Simulation summary

1. gas-phase dissociative ionization e⁻ + PhPO3H2 → C6H6O3P (SMILES [O]P(=O)(O)c1ccccc1) + H⁺ + 2 e⁻, parent molecule: phenylphosphonic acid: r²SCAN-D4//ωB97X-D3(BJ) (remark: not checked against measurements) thermodynamic threshold energy at 0 K 18.02 eV
2. gas-phase DEA channel GeF₄(thf) + e⁻ → GeF₃(thf)⁻ (weakly bound fragment complex) + F, thf: tetrahydrofuran: PBE0-D3(BJ)//ωB97X-D3(BJ) (remark: not checked against measurements) thermodynamic threshold energy at 0 K 1.58 eV
3. gas-phase dissociative ionization e⁻ + Ru(C4H6)(CO)2 → Ru(CO)2 + 1,3-C4H6⁺ + 2 e⁻, ligand: butadiene: ωB97M-V//ωB97X-D3(BJ) (remark: not checked against measurements) thermodynamic threshold energy at 0 K 11.44 eV
4. H⁻ formation via the gas-phase ion-pair process TaH + e → H⁻ + Ta⁺ + e: PBE0-D3(BJ)//ωB97X-D3(BJ) (remark: not checked against measurements; includes a large, rough spin-orbit shift; a ground state's spin is unsure; an atom's spin-orbit lowering may be too small) thermodynamic threshold energy at 0 K 9.13 eV
5. gas-phase dissociative ionization e⁻ + CrO2H(OiPr) → CrO2H + OiPr⁺ (rearranged) + 2 e⁻: PBE0-D3(BJ)//ωB97X-D3(BJ) (remark: not checked against measurements; the double hybrid and the other functionals disagree) thermodynamic threshold energy at 0 K 9.18 eV
6. capture of a free electron by vapor-phase Ta(CF₃)Cl₄ with dissociation to TaCl₄⁻ + CF₃: B2GP-PLYP-D3(BJ)//ωB97X-D3(BJ) (remark: not checked against measurements; a ground state's spin is unsure) thermodynamic threshold energy at 0 K 0.44 eV
7. gas-phase reaction e + ZrOI → ZrO + I⁺ + 2e: r²SCAN-D4//ωB97X-D3(BJ) (remark: not checked against measurements; includes a large, rough spin-orbit shift; a ground state's spin is unsure) thermodynamic threshold energy at 0 K 13.91 eV
8. reaction BBr₂(SH)(g) + e⁻ → BBr₂⁺(g) + SH(g) + 2e⁻: r²SCAN-D4//ωB97X-D3(BJ) (remark: not checked against measurements) thermodynamic threshold energy at 0 K 11.51 eV
9. gas-phase dissociative ionization e⁻ + EtPO3H2 → CH3CH2P(O)OH⁺ + OH + 2 e⁻, parent molecule: ethylphosphonic acid: r²SCAN-D4//ωB97X-D3(BJ) (remark: not checked against measurements) thermodynamic threshold energy at 0 K 12.28 eV
10. reaction MoF(OH)(g) + e⁻ → MoF⁺(g) + OH(g) + 2e⁻: r²SCAN-D4//ωB97X-D3(BJ) (remark: not checked against measurements) thermodynamic threshold energy at 0 K 12.37 eV
11. F⁻ formation from gaseous AsF₂Cl by electron-induced ion-pair dissociation, leaving AsFCl⁺: r²SCAN-D4//ωB97X-D3(BJ) (remark: not checked against measurements) thermodynamic threshold energy at 0 K 10.31 eV
12. gas-phase dissociative electron attachment e⁻ + tBu-dad → (CH3)3CNCHCHN⁻ + tBu, parent molecule: 1,4-di-tert-butyl-1,4-diazabutadiene: r²SCAN-D4//ωB97X-D3(BJ) (remark: not checked against measurements) thermodynamic threshold energy at 0 K 1.92 eV
13. gas-phase dissociative electron attachment e⁻ + B(CH2Ph)Cl2 → BCl2 + CH2Ph⁻: r²SCAN-D4//ωB97X-D3(BJ) (remark: not checked against measurements) thermodynamic threshold energy at 0 K 2.76 eV
14. Br⁻ formation via the gas-phase ion-pair process IBr + e → Br⁻ + I⁺ + e: PBE0-D3(BJ)//ωB97X-D3(BJ) (remark: not checked against measurements) thermodynamic threshold energy at 0 K 8.90 eV
15. gas-phase ion-pair formation e⁻ + MoEtCl4 → MoCl4⁻ + C2H5⁺ + e⁻: B2GP-PLYP-D3(BJ)//ωB97X-D3(BJ) (remark: not checked against measurements) thermodynamic threshold energy at 0 K 6.49 eV
16. the gas-phase dissociative ionization e⁻ + RuBr2(CO)4 → RuBr2(CO)3 + CO⁺ + 2 e⁻: r²SCAN-D4//ωB97X-D3(BJ) (remark: not checked against measurements) thermodynamic threshold energy at 0 K 15.07 eV